| Compound | System | Theory | Remark | Result |
|---|---|---|---|---|
| (101) surface of α-cristobalite SiO2 with 4.9 Q³ silanols/nm² | band of the Si-O stretch of OH bonded to Hf and Si (mixed with the torsion of OH bonded to Si; 2 modes per cell) at the reacting site before the step Hf-O-H* + TiCl4 → Hf-O-TiCl3* + HCl (earlier: HfCl4 binds at O-H and loses Cl as HCl, then H2O replaces the grafted group's Cl with OH, releasing HCl (three times)), simulation cell of 1.6 nm² | PBEsol | not checked against measurements; rough, from few k-points | infrared intensity (per cell, summed over both in-plane directions) 300 km/mol |
| indium zinc oxide (amorphous, 5 In per 1 Zn) | In atom (neighbours O at 2.04, 2.10, 2.12, 2.13 and 2.15 Å; nearest metal In at 3.19 Å; 2.6 Å from the defect) at interstitial H (charge +1; as a hydroxyl; nearest metals In at 2.6 Å, In at 2.8 Å, In at 2.9 Å, In at 2.9 Å and In at 3.1 Å) | HSE06 ΔSCF on r2SCAN geometries | not checked against measurements; a learned potential made the glass; without the cell's charged background, about 0.2 eV higher per unit of positive charge | core-level In 3d binding-energy shift (relative to its element's mean in the defect-free film) 0.03 eV |
| Si(100)-(2×1) with two F atoms per dimer, one at each end | O atom (in O2Ru; bonded to Ru, and to Si of the surface) of reacted RuO4 (split into O2Ru (on Si) and 2 × O (on Si)), coverage 0.85 × 10¹⁴ cm⁻² | HSE06 ΔSCF on r2SCAN+rVV10 geometries | its lab check passed, but had no case like this; other products may be lower; less sure, as electrons probably drifted into a level that the hole pulls down | core-level O 1s binding energy (from the vacuum level of the adsorbate-free surface, calibrated to one measured line) 537.11 eV |
| reaction [La(H3SiO4)(H2O)7]²⁺ ⇌ [La(H3SiO4)(OH)(H2O)6]⁺ + H⁺ in aqueous solution | ligand, in any protonation state: silicate | ωB97M-V/SMD//B3LYP-D4 with 12 explicit outer waters | this method missed its lab check; the method's mean absolute error on like measurements is 1.6 log units | pKa at 25 °C 9.1; standard Gibbs energy of reaction at 25 °C 51.8 kJ/mol |
| orthorhombic Hf0.5Zr0.5O2 between W(001) electrodes | W atom (bonded to 1 H at 1.81 Å and 8 W at 2.64 to 3.33 Å; bonded to the added H; in the electrode's outer plane that the polarization points away from) at interstitial H (1.5 Å into the orthorhombic Hf0.5Zr0.5O2 from the electrode's outer plane that the polarization points away from) in a stack | r2SCAN ΔSCF | atoms' shifts narrowly missed their lab check; one small model of the interface | core-level W 4f7/2 binding energy (from the Fermi level, calibrated to one measured line) 30.69 eV; core-level W 4f binding-energy shift (relative to the mean line inside the electrode without the defect) -0.27 eV |
| S2W | S PKA, 2H stacking, 3 W nearest neighbours, 0 K, 168-atom cell with r2SCAN+rVV10 lattice parameters, initial velocity roughly 3° from [11-20], at 47° to a bond, line of flight passing 0.2 Å from the S atom 3.2 Å ahead | r2SCAN molecular dynamics | - | farthest excursion of the struck atom (after a recoil of 22.6 eV) 3.57 Å; farthest excursion of the struck atom (after a recoil of 24.8 eV) 3.67 Å |
| ZrCl4 on GaAs(110) with every top Ga capped by one OH and every top As capped by one H | not dissociated, surface concentration 0.74E14 cm-2 | HSE06-D3//r2SCAN+rVV10 | not checked against measurements; the surface is metastable, as it has a lower form; at best metastable, as a reacted form is lower in r2SCAN+rVV10 | adsorption energy (negative if bound) -1.84 eV |
| single Nb atom on free-standing monolayer 1H-WSe2 with a V_WSe6 vacancy complex (one W and its six Se neighbours missing) | - | HSE06+rVV10 on r2SCAN+rVV10 geometries | the same calculation in r2SCAN+rVV10 missed its lab check; the top is a crossing of two electronic states; includes a lasting relaxation of the sheet; the empty opening is metastable | energy relative to the free atom (at the transition state for passing through) -7.58 eV; energy relative to an adatom on the pristine sheet (at the transition state for passing through) -5.82 eV |
| chlorine-terminated Si0.5Ge0.5 (100) in the 2×1 reconstruction with singly capped dimer atoms | one impact of a neutral 15 eV Ar atom, impinging along the normal, aimed 0.1 Å from the highest Si, with the line 0.64 Å from an Cl atom 1.9 Å over the top and 0.10 Å from an Si atom in the top level, surface at 0 K | RPBE on r2SCAN geometries | not checked against measurements; a longer run might end differently; one trajectory, not a mean | lasting energy change (of the relaxed slab and whatever left it, at rest, over the untouched slab and the free projectile) 3.44 eV |
| sapphire (Al2O3) | substitutional carbon on the oxygen site (C_O), charge state +4 | r2SCAN | metastable, as the same atoms form a lower defect | Bader charge of O (mean over 2 atoms 2.6 Å from the defect's centre) -1.65 e; Bader charge of O (one atom 2.7 Å from the defect's centre) -1.65 e; Bader charge of Al (one atom 2.8 Å from the defect's centre) 2.49 e; Bader charge of O (one atom 2.9 Å from the defect's centre) -1.67 e; Bader charge of O (one atom 3.0 Å from the defect's centre) -1.67 e; Bader charge of O (one atom 3.1 Å from the defect's centre) -1.67 e |
| a Si vacancy near the interface of SiO2 on 4H-SiC(1-100) | 3.8 Å into the 4H-SiC from interface 2, at a site bonded to 4 C, Fermi level at the VBM of 4H-SiC, against Si | r2SCAN | one site in one model; the defect moves or rebonds away from this site; not checked against measurements | formation energy (charge +2) 4.75 eV; formation energy (charge +1) 5.59 eV; formation energy (charge 0) 7.10 eV |
| monoclinic HfO2 | substitutional iridium on the hafnium site (Ir_Hf), charge +2, spin 3/2, about C1 symmetry, nucleus: O with 1 Ir at 1.95 Å and 3 Hf at 2.28 to 2.57 Å, 1.95 Å from the atom with the most spin | r2SCAN on HSE06 geometries | the ground state is unsure; in a test radical the isotropic part was over 25% off the all-electron value | isotropic ¹⁷O hyperfine coupling a -10.5 MHz; axial ¹⁷O hyperfine coupling b (A∥ = a + 2b) 6.22 MHz |